Within DFT (r2SCAN), the (310) Sc5CN4 surface [I4/m] is found to have a surface energy of 1.34 J/m².
MnCu4In [P6_3mc] was studied in DFT (r2SCAN), where its energy of formation equals -0.06 eV per atom.
Within DFT (r2SCAN), Sc6Bi5Te [P-62m] is found to have an energy of formation of -0.94 eV per atom.
Within DFT (r2SCAN), the (011) surface of Bi2TeO6 [P21/c] is found to have an ionization potential of 6.31 eV.
ZnAl2Te4 [I-4] was studied in first-order quasi-harmonic phonons in HSE06 (with r²SCAN's k-mesh correction), where its share of the positive part of the expansion at 300 K that modes with a negative Grüneisen parameter cancel, by HSE06 equals 2 %.
Ga4Sb3As [P-43m] (temperature: 900, bands: hse06, carriers: electrons, doping: 19) was studied in strained cells' stresses (r²SCAN+rVV10), where its longitudinal modulus, as AMSET was given it equals 109 GPa.
Within HSE06+D3, MgCN2 [R-3m] is found to have a calculated least direct gap of 5.98 eV and a density of 2.52 g/cm³.
CaVSi2O6 [C2/c] was studied in Boltzmann equation in r²SCAN+U+rVV10, where its share of the lattice thermal conductivity that is tunnelling between modes at 300 K by the Boltzmann equation in r2SCAN+U equals 6.00 % and its mean width of the phonons, as a share of their frequency, at 300 K by the Boltzmann equation in r2SCAN+U equals 1.20 %.